Simulation summary

Crystal; System; Functional; Remark; Switching barrier [meV per 10-atom cell]
CuInP2S6 monolayer (CuInP2S6-type); under -2% biaxial strain, homogeneous polarization switching with fixed lattice constants; PBEsol in Quantum ESPRESSO on VASP's geometries; not checked against measurements; 174.60